Relaxed structures from a DFT study of an Al vacancy near the interface of Al2O3 on Al0.25Ga0.75N(0001)

They can include metastable forms and reference structures, such as a clean host or a free molecule. Learned potentials proposed many of the starting structures, and made any amorphous part.

A periodic cell (Al70Ga56H4N75O79, net moment 1 μB), relaxed in HSE06:
284
Lattice="11.4785 0 0 -0.4415 11.47 0 -0.3357 -0.4538 23.5157" pbc="T T T"
N 3.49 0.891 0.011
N 5.577 3.188 0.032
N 2.528 4.009 0.109
N 10.948 4.798 0.117
N 7.843 5.5 0.07
N 0.802 10.096 0.062
N 0.349 1.685 0.19
N 8.722 2.402 0.154
N 4.712 6.292 0.2
N 6.925 8.595 0.184
N 6.541 0.167 0.303
N 1.731 7.086 0.273
N 10.042 7.849 0.327
N 3.947 9.333 0.253
N 9.117 10.924 0.329
Al 5.182 1.464 0.704
Ga 2.171 2.19 0.699
Ga 7.349 3.724 0.685
Ga 10.474 3.009 0.752
Ga 4.317 4.467 0.762
Ga 1.219 5.261 0.802
Ga 9.571 6.007 0.811
Ga 6.538 6.768 0.78
Al 3.482 7.571 0.834
Al 5.671 9.841 0.848
Ga 2.561 10.627 0.752
Ga 10.959 11.343 0.815
Al 8.287 0.721 0.882
Ga 0.356 8.36 0.861
Ga 8.671 9.097 0.903
N 5.183 1.402 2.643
N 2.138 2.183 2.669
N 10.51 2.974 2.706
N 7.395 3.732 2.686
N 4.309 4.49 2.724
N 6.516 6.804 2.738
N 3.39 7.554 2.718
N 5.668 9.898 2.731
N 2.553 10.676 2.724
N 10.953 11.376 2.749
N 8.242 0.686 2.76
N 1.233 5.306 2.756
N 9.608 6.02 2.765
N 0.397 8.313 2.792
N 8.728 9.094 2.819
Al 6.503 0.187 3.325
Al 3.443 0.95 3.251
Ga 8.731 2.479 3.349
Ga 5.638 3.198 3.31
Ga 2.539 3.979 3.336
Ga 4.745 6.285 3.347
Ga 3.862 9.372 3.287
Ga 0.359 1.697 3.35
Ga 10.943 4.75 3.379
Ga 7.829 5.509 3.356
Al 1.673 7.05 3.371
Ga 10.077 7.814 3.392
Ga 6.956 8.584 3.401
Ga 9.173 10.893 3.401
Ga 0.819 10.124 3.464
N 3.467 1.196 5.143
N 6.519 0.183 5.236
N 4.046 9.185 5.201
N 0.295 1.724 5.313
N 8.773 2.48 5.313
N 5.652 3.221 5.275
N 2.53 3.988 5.295
N 10.916 4.702 5.342
N 7.805 5.544 5.312
N 4.792 6.295 5.31
N 1.652 7.029 5.274
N 10.028 7.82 5.341
N 0.742 10.103 5.344
N 7.004 8.557 5.356
N 9.154 10.847 5.353
Ga 8.292 0.684 5.924
Ga 5.22 1.44 5.918
Al 10.492 2.955 5.945
Ga 7.418 3.742 5.916
Ga 4.312 4.493 5.886
Ga 1.202 5.261 5.949
Ga 9.598 6.027 5.92
Al 6.526 6.804 5.907
Ga 3.397 7.528 5.93
Ga 0.354 8.362 5.935
Al 8.752 9.086 5.928
Ga 5.687 9.885 5.931
Ga -0.063 -0.104 5.961
Ga 2.038 2.219 5.962
N 4.263 4.487 7.832
N 6.527 6.804 7.799
N 8.751 9.097 7.831
N -0.076 -0.046 7.933
N 8.27 0.708 7.888
N 5.156 1.443 7.857
N 2.043 2.233 7.929
N 10.491 2.903 7.862
N 7.431 3.699 7.872
N 1.243 5.227 7.93
N 9.609 6.004 7.867
N 3.426 7.606 7.872
N 0.336 8.303 7.897
N 5.589 9.875 7.866
N 2.555 10.597 8.122
Ga 5.626 3.238 8.444
Ga 4.758 6.285 8.417
Ga 6.969 8.61 8.441
Ga 6.496 0.191 8.517
Ga 3.393 0.969 8.525
Al 8.742 2.449 8.462
Al 2.562 3.978 8.483
Ga 10.899 4.716 8.507
Ga 7.836 5.521 8.469
Ga 1.665 7.053 8.516
Ga 10.05 7.784 8.505
Al 3.893 9.33 8.483
Ga 0.743 10.078 8.548
Ga 9.182 10.888 8.5
Al 0.315 1.685 8.553
N 8.771 2.471 10.346
N 4.764 6.274 10.337
N 5.599 3.268 10.38
N 2.646 3.981 10.394
N 7.804 5.535 10.42
N 6.935 8.697 10.376
N 3.859 9.402 10.379
N 6.454 0.205 10.474
N 3.363 0.902 10.495
N 0.297 1.682 10.505
N 10.869 4.698 10.48
N 1.688 7.027 10.49
N 10.053 7.755 10.457
N 0.83 10.038 10.523
N 9.205 10.883 10.453
Ga 7.4 3.716 10.921
Ga 1.226 5.199 10.895
Ga 5.122 1.515 11.041
Al 10.451 2.933 11.048
Al 4.379 4.558 10.992
Ga 6.499 6.865 10.964
Ga 3.489 7.587 10.982
Ga 8.745 9.105 11.004
Al 5.596 9.906 11
Ga 8.278 0.69 11.062
Ga 2.075 2.235 11.079
Al 2.544 10.599 11.106
Ga -0.072 -0.183 11.196
Ga 9.531 6.009 11.175
Ga 0.329 8.249 11.155
H 8.312 0.722 12.602
O 1.154 4.99 12.724
O 6.602 7.351 12.727
O 5.33 9.908 12.737
O 7.332 3.365 12.753
O 4.735 4.759 12.756
O 3.88 7.476 12.78
O 9.072 8.957 12.826
O 4.737 2.022 12.855
O 10.401 2.977 12.873
O 2.588 10.784 12.905
O 1.875 2.432 12.998
O 9.001 6.11 13.011
O -0.249 10.73 13.001
O 0.234 7.87 13.056
Al 5.691 3.382 13.634
Al 8.161 7.646 13.561
Al 0.505 3.567 13.674
Al 5.324 8.294 13.701
Al 8.753 2.847 13.754
Al 3.997 6.036 13.804
Al 0.837 6.369 13.792
Al 4.158 10.736 13.841
Al 3.324 2.161 13.991
Al 10.576 9.19 13.953
Al 1.14 11.148 14.192
O 8.697 1.276 14.626
O -0.366 5.348 14.598
O 2.413 6.166 14.652
O 5.552 0.397 14.82
Al 9.332 5.703 14.799
O 6.971 8.56 14.757
O 4.155 3.526 14.852
O 5.109 6.778 14.917
O 4.244 9.305 14.871
O 3.111 0.677 14.991
O 9.598 7.599 14.991
O 0.449 0.795 15.075
O 6.699 2.908 15.086
O 9.025 3.953 15.054
O 0.75 9.643 15.125
O 9.483 10.193 15.121
Al 10.175 0.444 15.264
Al 7.052 1.08 15.438
O 0.845 3.35 15.404
O 7.524 5.85 15.535
Al 8.013 9.539 15.843
Al 6.516 7.238 16.011
Al 7.505 4.136 16.186
Al -0.117 4.739 16.332
Al 4.524 0.75 16.358
Al 2.36 6.345 16.423
O 7.278 11.007 16.409
Al 0.553 1.929 16.563
Al 4.357 3.855 16.595
Al 4.032 9.026 16.561
O 2.517 8.097 16.732
O 10.315 1.286 16.782
O 9.75 5.689 16.818
Al 0.991 9.104 16.774
O 0.743 6.141 16.865
Al 9.648 7.469 16.913
O 6.16 1.331 17.037
O 7.99 8.17 16.981
O 3.822 2.259 17.138
O 5.935 4.413 17.235
O 5.313 7.945 17.224
O 3.272 5.109 17.291
O 10.808 8.775 17.303
O 3.957 10.658 17.3
O -0.202 3.412 17.556
O 8.495 3.703 17.669
Al 7.17 0.282 17.932
O 1.512 1.329 18.004
Al 9.614 2.385 17.955
O 1.565 9.804 18.36
O 8.491 1.104 18.649
Al 9.082 5.244 18.56
Al 3.266 2.235 18.817
O 9.726 7.112 18.86
Al 5.066 7.586 18.947
Al 10.281 9.212 18.976
Al 1.522 -0.086 19.102
Al 5.89 4.549 19.058
O 5.904 10.704 19.089
O 2.105 3.593 19.22
Al 2.927 5.222 19.244
O 8.684 10.018 19.215
Al 4.085 10.569 19.215
O -0.633 10.925 19.184
Al 0.275 3.365 19.339
O 4.649 5.923 19.301
O 3.74 8.732 19.262
O 1.683 6.564 19.355
O 3.398 0.524 19.47
O 10.555 2.063 19.484
O 4.784 3.197 19.531
O 10.643 4.843 19.496
Al 1.942 8.367 19.526
Al 9.846 0.393 19.567
O 7.529 5.121 19.575
Al -0.186 6.573 19.693
Al 7.11 9.604 19.728
O 6.491 8.016 19.811
O 0.117 8.427 19.954
O 1.583 -0.347 21.016
O 6.709 2.005 21.221
O 0.541 3.532 21.218
O 3.044 5.043 21.169
O 3.98 10.529 21.188
O 9.284 0.527 21.291
O 2.045 8.588 21.343
O 3.4 2.203 21.423
Al 5.221 2.859 21.418
O 5.791 4.683 21.416
Al 3.18 0.375 21.543
O 8.929 3.767 21.478
Al 7.587 5.047 21.516
O 10.808 6.287 21.456
O 7.234 9.674 21.497
O 8.015 6.843 21.605
O 4.819 7.56 21.598
O 10.02 9.197 21.622
Al 0.472 9.519 21.63
Al 2.236 3.56 21.742
Al 10.586 4.466 21.717
Al 8.325 2.039 21.774
Al 4.467 5.814 21.849
Al 6.622 7.991 21.757
Al 3.666 8.923 21.901
Al 9.625 7.46 22.018
Al 8.745 10.394 22.027
H -0.007 1.205 22.687
H 6.245 -0.308 22.796
H 1.356 6.655 22.77

A periodic cell (Al70Ga56H4N75O79, charge -1, net moment 2 μB), relaxed in HSE06:
284
Lattice="11.4785 0 0 -0.4415 11.47 0 -0.3357 -0.4538 23.5157" pbc="T T T"
N 3.49 0.894 0.001
N 5.575 3.189 0.025
N 2.529 4.009 0.109
N 10.95 4.801 0.119
N 7.842 5.501 0.07
N 0.8 10.098 0.058
N 0.348 1.691 0.182
N 8.721 2.404 0.154
N 4.712 6.293 0.202
N 6.924 8.596 0.182
N 3.949 9.334 0.249
N 6.54 0.17 0.297
N 1.733 7.085 0.271
N 10.039 7.85 0.323
N 9.111 10.926 0.324
Al 5.178 1.465 0.717
Ga 2.174 2.189 0.712
Ga 7.345 3.725 0.695
Ga 10.474 3.012 0.758
Ga 4.316 4.466 0.773
Ga 1.223 5.259 0.812
Ga 9.57 6.006 0.815
Ga 6.536 6.77 0.787
Al 3.484 7.574 0.84
Ga 0.356 8.356 0.849
Al 5.671 9.846 0.85
Ga 2.567 10.636 0.75
Ga 10.952 11.352 0.801
Al 8.281 0.724 0.884
Ga 8.667 9.099 0.904
N 5.186 1.402 2.637
N 2.134 2.184 2.662
N 10.509 2.979 2.707
N 7.393 3.735 2.687
N 4.311 4.491 2.726
N 6.516 6.808 2.74
N 3.392 7.56 2.719
N 5.669 9.902 2.728
N 2.556 10.684 2.711
N 10.946 11.383 2.737
N 8.243 0.69 2.759
N 1.236 5.31 2.759
N 9.608 6.024 2.766
N 0.395 8.315 2.784
N 8.726 9.099 2.818
Al 6.496 0.195 3.336
Ga 5.631 3.188 3.336
Ga 3.864 9.384 3.296
Al 3.446 0.968 3.352
Ga 0.368 1.708 3.356
Ga 8.73 2.485 3.358
Ga 2.544 3.969 3.36
Ga 10.947 4.755 3.385
Ga 7.825 5.509 3.364
Ga 4.744 6.285 3.359
Al 1.68 7.051 3.376
Ga 10.072 7.816 3.39
Ga 6.95 8.59 3.413
Ga 0.828 10.137 3.365
Ga 9.165 10.901 3.4
N 6.522 0.189 5.236
N 3.446 1.104 5.154
N 4.049 9.182 5.202
N 0.307 1.741 5.311
N 8.785 2.488 5.316
N 5.673 3.231 5.285
N 2.525 4.013 5.304
N 10.919 4.718 5.344
N 7.81 5.555 5.315
N 4.795 6.302 5.314
N 1.656 7.043 5.278
N 10.029 7.832 5.34
N 0.557 10.06 5.266
N 7.006 8.566 5.362
N 9.159 10.854 5.352
Ga 8.27 0.698 5.929
Ga 5.124 1.419 5.889
Ga 2.128 2.167 5.932
Al 10.506 2.969 5.949
Ga 7.414 3.743 5.923
Ga 4.316 4.483 5.887
Ga 9.594 6.027 5.929
Al 6.526 6.812 5.914
Al 8.745 9.094 5.94
Ga 5.671 9.902 5.944
Ga 11.364 -0.022 5.999
Ga 1.216 5.255 5.959
Ga 3.408 7.535 5.955
Ga 0.341 8.287 5.981
N 4.269 4.491 7.835
N 6.531 6.807 7.804
N 8.752 9.101 7.838
N -0.073 -0.043 7.938
N 8.277 0.709 7.891
N 5.158 1.444 7.853
N 2.052 2.231 7.924
N 10.495 2.909 7.863
N 7.437 3.703 7.879
N 1.247 5.229 7.939
N 9.613 6.012 7.872
N 3.43 7.607 7.888
N 0.338 8.303 7.91
N 5.586 9.874 7.875
N 2.55 10.576 7.989
Ga 5.62 3.222 8.434
Ga 4.757 6.288 8.422
Ga 6.958 8.619 8.445
Ga 6.485 0.197 8.504
Ga 3.377 0.873 8.461
Al 0.338 1.694 8.545
Al 8.746 2.451 8.461
Al 2.57 3.959 8.475
Ga 10.906 4.719 8.508
Ga 7.836 5.521 8.471
Ga 1.677 7.053 8.529
Ga 10.052 7.793 8.518
Al 3.831 9.39 8.475
Ga 0.832 10.102 8.534
Ga 9.189 10.892 8.509
N 8.775 2.472 10.348
N 4.771 6.271 10.344
N 5.605 3.268 10.379
N 2.65 3.983 10.396
N 7.81 5.535 10.423
N 6.944 8.693 10.382
N 3.874 9.39 10.397
N 6.46 0.202 10.472
N 3.368 0.903 10.49
N 0.301 1.683 10.503
N 10.873 4.698 10.483
N 1.692 7.025 10.504
N 10.057 7.755 10.466
N 0.826 10.034 10.534
N 9.207 10.885 10.459
Ga 7.401 3.713 10.915
Ga 1.233 5.195 10.895
Ga 5.113 1.51 11.017
Al 10.457 2.93 11.042
Al 4.383 4.555 10.986
Ga 6.503 6.864 10.962
Ga 3.5 7.593 10.982
Ga 8.748 9.107 11.004
Al 5.596 9.901 10.994
Ga 8.275 0.69 11.057
Ga 2.092 2.223 11.054
Al 2.553 10.6 11.076
Ga -0.061 -0.186 11.187
Ga 9.536 6.007 11.173
Ga 0.337 8.258 11.154
H 8.319 0.738 12.598
O 1.144 4.983 12.73
O 6.605 7.339 12.732
O 5.352 9.899 12.741
O 7.342 3.375 12.756
O 4.735 4.754 12.758
O 3.882 7.467 12.788
O 9.071 8.962 12.832
O 4.752 2.02 12.856
O 10.409 2.972 12.875
O 2.595 10.789 12.904
O 1.885 2.424 12.995
O 9.005 6.112 13.014
O -0.254 10.739 13.011
O 0.231 7.874 13.066
Al 5.697 3.382 13.625
Al 8.162 7.647 13.559
Al 8.761 2.847 13.749
Al 0.524 3.54 13.661
Al 5.325 8.284 13.695
Al 3.995 6.028 13.806
Al 0.832 6.368 13.789
Al 4.17 10.724 13.823
Al 10.58 9.201 13.943
Al 3.338 2.155 13.979
Al 1.148 11.154 14.183
O 8.697 1.278 14.63
O -0.371 5.376 14.618
O 2.407 6.162 14.656
O 5.547 0.388 14.818
Al 9.329 5.706 14.798
O 6.969 8.554 14.761
O 4.154 3.525 14.853
O 5.106 6.768 14.925
O 4.244 9.299 14.867
O 3.104 0.692 15.002
O 9.581 7.601 15
O 0.451 0.801 15.071
O 6.695 2.905 15.088
O 9.027 3.954 15.054
O 0.757 9.655 15.131
O 9.486 10.192 15.126
Al 10.178 0.444 15.257
Al 7.047 1.077 15.431
O 0.835 3.354 15.401
O 7.523 5.845 15.545
Al 8.015 9.534 15.84
Al 6.512 7.234 16.01
Al 7.505 4.131 16.186
Al -0.122 4.739 16.331
Al 4.515 0.748 16.351
Al 2.356 6.339 16.425
O 7.274 11.002 16.403
Al 0.553 1.928 16.557
Al 4.359 3.852 16.593
Al 4.028 9.023 16.553
O 2.513 8.093 16.734
O 10.315 1.279 16.781
O 9.746 5.691 16.832
Al 0.991 9.11 16.774
O 0.749 6.121 16.898
Al 9.641 7.471 16.913
O 6.155 1.326 17.033
O 7.985 8.174 16.99
O 3.824 2.259 17.146
O 5.936 4.407 17.24
O 5.31 7.945 17.224
O 3.277 5.109 17.293
O 10.811 8.769 17.304
O 3.953 10.654 17.297
O -0.208 3.407 17.554
O 8.494 3.698 17.67
Al 7.168 0.278 17.924
O 1.505 1.327 18.002
Al 9.615 2.38 17.951
O 1.566 9.804 18.362
O 8.49 1.098 18.643
Al 9.081 5.241 18.56
Al 3.275 2.238 18.826
O 9.726 7.121 18.869
Al 5.064 7.584 18.945
Al 10.278 9.203 18.979
Al 1.519 -0.085 19.1
Al 5.891 4.547 19.061
O 5.902 10.701 19.084
O 2.104 3.592 19.216
Al 2.928 5.22 19.243
O 8.682 10.016 19.214
Al 4.082 10.568 19.21
O -0.636 10.919 19.184
Al 0.274 3.364 19.336
O 4.649 5.922 19.301
O 3.739 8.73 19.262
O 1.687 6.564 19.365
O 3.398 0.524 19.466
O 10.552 2.061 19.483
O 4.786 3.198 19.536
O 10.644 4.845 19.492
Al 1.942 8.367 19.527
Al 9.843 0.389 19.564
O 7.531 5.119 19.576
Al -0.184 6.572 19.691
Al 7.107 9.601 19.723
O 6.489 8.013 19.808
O 0.119 8.427 19.957
O 1.582 -0.346 21.012
O 6.712 2.011 21.217
O 0.541 3.533 21.215
O 3.046 5.04 21.169
O 3.979 10.529 21.182
O 9.28 0.526 21.288
O 2.046 8.592 21.344
O 3.396 2.204 21.415
Al 5.223 2.86 21.432
O 5.791 4.686 21.416
Al 3.179 0.376 21.545
O 8.932 3.769 21.478
Al 7.587 5.046 21.521
O 10.808 6.287 21.454
O 7.23 9.673 21.491
O 8.013 6.843 21.603
O 4.817 7.559 21.596
O 10.016 9.197 21.617
Al 0.472 9.521 21.628
Al 2.236 3.559 21.747
Al 10.588 4.466 21.723
Al 8.325 2.041 21.778
Al 6.62 7.991 21.758
Al 4.465 5.813 21.854
Al 3.667 8.925 21.901
Al 9.622 7.46 22.015
Al 8.739 10.394 22.024
H -0.006 1.217 22.679
H 6.241 -0.305 22.79
H 1.363 6.649 22.768

A periodic cell (Al70Ga56H4N75O79, charge -2, net moment 1 μB), relaxed in HSE06:
284
Lattice="11.4785 0 0 -0.4415 11.47 0 -0.3357 -0.4538 23.5157" pbc="T T T"
N 5.569 3.188 0.017
N 0.793 10.096 0.045
N 8.716 2.402 0.15
N 2.524 4.008 0.106
N 10.946 4.799 0.119
N 7.838 5.5 0.064
N 0.343 1.689 0.174
N 4.707 6.292 0.199
N 6.918 8.595 0.178
N 3.943 9.333 0.245
N 6.535 0.167 0.292
N 1.729 7.083 0.262
N 10.034 7.849 0.315
N 9.106 10.924 0.317
Al 5.172 1.461 0.717
Ga 2.167 2.185 0.715
Ga 7.341 3.723 0.699
Ga 10.471 3.007 0.763
Ga 4.31 4.464 0.776
Ga 1.22 5.26 0.817
Ga 9.567 6.008 0.82
Ga 6.532 6.77 0.79
Al 3.477 7.574 0.842
Ga 2.554 10.634 0.763
Ga 10.95 11.348 0.809
Al 8.277 0.72 0.886
Ga 0.352 8.358 0.856
Ga 8.665 9.098 0.908
Al 5.664 9.845 0.854
N 5.182 1.401 2.63
N 2.129 2.182 2.658
N 10.503 2.978 2.704
N 7.386 3.734 2.683
N 4.305 4.49 2.725
N 6.51 6.807 2.738
N 3.385 7.559 2.716
N 5.661 9.902 2.727
N 2.541 10.683 2.703
N 10.938 11.385 2.726
N 8.236 0.688 2.756
N 1.231 5.304 2.758
N 9.601 6.021 2.763
N 0.389 8.302 2.771
N 8.721 9.097 2.816
Al 6.491 0.194 3.338
Ga 5.623 3.185 3.34
Ga 3.844 9.391 3.299
Al 3.438 0.959 3.353
Ga 0.363 1.696 3.36
Ga 8.725 2.48 3.359
Ga 2.538 3.963 3.366
Ga 10.94 4.752 3.388
Ga 7.821 5.509 3.367
Ga 4.735 6.287 3.363
Al 1.668 7.053 3.379
Ga 10.075 7.819 3.403
Ga 6.946 8.593 3.415
Ga 9.171 10.899 3.414
Ga 0.805 10.128 3.455
N 3.462 1.137 5.145
N 6.513 0.195 5.237
N 4.052 9.179 5.196
N 0.303 1.73 5.308
N 8.778 2.488 5.315
N 5.673 3.24 5.285
N 2.517 4.015 5.307
N 10.911 4.709 5.344
N 7.8 5.552 5.315
N 4.786 6.305 5.316
N 1.644 7.039 5.275
N 10.006 7.811 5.341
N 0.646 10.072 5.29
N 6.995 8.565 5.362
N 9.133 10.858 5.355
Ga 8.271 0.692 5.925
Ga 5.126 1.428 5.89
Ga 2.119 2.156 5.924
Al 10.507 2.952 5.943
Ga 7.413 3.744 5.921
Ga 4.308 4.485 5.883
Ga 9.591 6.027 5.925
Al 6.519 6.813 5.912
Ga 3.386 7.544 5.948
Ga 0.34 8.369 5.936
Al 8.746 9.094 5.928
Ga 5.666 9.907 5.943
Ga -0.056 -0.1 5.953
Ga 1.206 5.265 5.953
N 4.267 4.494 7.836
N 6.528 6.808 7.804
N 8.75 9.1 7.833
N -0.071 -0.045 7.926
N 8.275 0.712 7.893
N 5.163 1.452 7.857
N 2.052 2.234 7.924
N 10.494 2.908 7.861
N 7.437 3.706 7.88
N 1.244 5.231 7.938
N 9.61 6.01 7.873
N 3.429 7.612 7.887
N 0.337 8.307 7.898
N 5.59 9.876 7.877
N 2.574 10.59 8.057
Ga 5.621 3.227 8.431
Ga 4.751 6.293 8.414
Ga 6.962 8.621 8.437
Ga 6.486 0.199 8.502
Ga 3.382 0.884 8.465
Al 0.337 1.684 8.525
Al 8.747 2.451 8.455
Al 2.565 3.962 8.467
Ga 10.905 4.718 8.498
Ga 7.836 5.524 8.465
Ga 1.668 7.064 8.512
Ga 10.061 7.796 8.498
Al 3.838 9.393 8.485
Ga 0.839 10.107 8.497
Ga 9.198 10.894 8.487
N 8.775 2.475 10.344
N 4.771 6.271 10.341
N 5.606 3.271 10.381
N 2.649 3.987 10.393
N 7.809 5.536 10.421
N 6.947 8.692 10.38
N 3.886 9.381 10.41
N 9.208 10.887 10.45
N 6.462 0.202 10.476
N 3.374 0.916 10.503
N 0.302 1.685 10.497
N 10.871 4.698 10.48
N 1.692 7.025 10.499
N 10.058 7.754 10.458
N 0.825 10.033 10.528
Ga 7.403 3.716 10.909
Ga 1.231 5.199 10.884
Ga 8.28 0.69 11.046
Ga 5.117 1.512 11.016
Ga 2.091 2.226 11.044
Al 10.459 2.93 11.031
Al 4.381 4.557 10.979
Ga 6.502 6.866 10.953
Ga 3.498 7.59 10.979
Ga 8.753 9.108 10.988
Al 5.602 9.899 10.995
Al 2.554 10.602 11.048
Ga 0.338 8.263 11.137
Ga -0.058 -0.187 11.168
Ga 9.537 6.01 11.16
H 8.331 0.754 12.589
O 1.137 4.982 12.726
O 6.599 7.333 12.729
O 5.361 9.895 12.745
O 7.343 3.379 12.755
O 4.731 4.753 12.755
O 3.877 7.462 12.79
O 9.067 8.963 12.824
O 4.761 2.02 12.861
O 10.411 2.97 12.87
O 2.595 10.791 12.896
O 1.887 2.426 12.993
O 9.003 6.113 13.009
O -0.258 10.742 13.006
O 0.226 7.877 13.062
Al 8.159 7.647 13.547
Al 5.699 3.385 13.62
Al 0.529 3.532 13.649
Al 8.764 2.844 13.738
Al 5.321 8.278 13.689
Al 3.989 6.023 13.805
Al 0.825 6.369 13.779
Al 4.168 10.718 13.813
Al 10.578 9.206 13.925
Al 3.342 2.155 13.973
Al 1.149 11.155 14.17
O 8.694 1.279 14.629
O -0.377 5.389 14.621
O 2.399 6.159 14.654
O 5.543 0.381 14.815
Al 9.322 5.707 14.789
O 6.964 8.55 14.756
O 4.151 3.528 14.853
O 5.101 6.762 14.924
O 4.237 9.294 14.862
O 3.101 0.698 15.001
O 9.024 3.953 15.046
O 9.567 7.601 14.998
O 0.449 0.804 15.06
O 6.689 2.903 15.087
O 0.76 9.661 15.128
O 9.484 10.19 15.118
Al 10.178 0.442 15.246
Al 7.043 1.075 15.425
O 0.826 3.356 15.393
O 7.516 5.84 15.544
Al 8.014 9.528 15.83
Al 6.507 7.231 16.005
Al 7.502 4.127 16.182
Al 4.509 0.745 16.346
Al -0.13 4.737 16.324
Al 2.348 6.334 16.423
O 7.271 10.996 16.395
Al 0.55 1.926 16.548
Al 4.022 9.018 16.549
Al 4.358 3.85 16.592
O 2.505 8.089 16.73
O 10.314 1.273 16.773
O 9.739 5.69 16.829
Al 0.986 9.113 16.769
O 0.745 6.109 16.907
Al 9.634 7.47 16.908
O 6.153 1.319 17.028
O 7.978 8.172 16.987
O 3.823 2.258 17.146
O 5.934 4.402 17.241
O 5.305 7.942 17.219
O 3.276 5.108 17.288
O 10.806 8.768 17.298
O 3.948 10.65 17.291
O -0.213 3.401 17.545
O 8.493 3.692 17.664
Al 7.168 0.27 17.916
Al 9.616 2.376 17.942
O 1.498 1.32 17.991
O 1.562 9.804 18.357
O 8.488 1.095 18.633
Al 9.078 5.237 18.555
Al 3.278 2.239 18.829
O 9.721 7.125 18.864
Al 5.059 7.582 18.941
Al 10.271 9.196 18.978
Al 1.515 -0.086 19.094
Al 5.888 4.546 19.064
O 5.899 10.698 19.077
O 2.1 3.59 19.205
Al 2.925 5.217 19.241
O 3.734 8.729 19.249
O 8.675 10.015 19.2
Al 4.077 10.566 19.206
O -0.641 10.914 19.18
Al 0.27 3.365 19.329
O 4.646 5.92 19.293
O 1.688 6.562 19.363
O 3.395 0.522 19.457
O 10.551 2.058 19.476
O 4.783 3.197 19.535
O 10.643 4.846 19.474
Al 1.939 8.366 19.523
Al 9.838 0.385 19.559
O 7.531 5.117 19.571
Al -0.187 6.569 19.683
Al 7.104 9.597 19.717
O 6.485 8.01 19.801
O 0.118 8.422 19.948
O 1.579 -0.347 21.003
O 6.711 2.015 21.209
O 0.538 3.538 21.207
O 3.046 5.035 21.163
O 3.974 10.526 21.174
O 9.272 0.523 21.279
O 2.044 8.593 21.335
O 3.389 2.202 21.404
Al 5.22 2.859 21.439
O 5.788 4.688 21.407
O 10.799 6.281 21.444
Al 3.173 0.373 21.549
O 8.932 3.767 21.473
Al 7.585 5.046 21.526
O 7.226 9.671 21.483
O 8.008 6.843 21.595
O 4.811 7.558 21.587
O 10.008 9.195 21.599
Al 0.469 9.521 21.629
Al 2.231 3.558 21.75
Al 10.586 4.464 21.734
Al 8.321 2.04 21.779
Al 6.615 7.99 21.76
Al 4.461 5.812 21.857
Al 3.661 8.925 21.905
Al 9.618 7.458 22.011
Al 8.735 10.392 22.023
H -0.011 1.216 22.672
H 6.239 -0.31 22.785
H 1.36 6.645 22.76
N 3.149 0.437 23.51
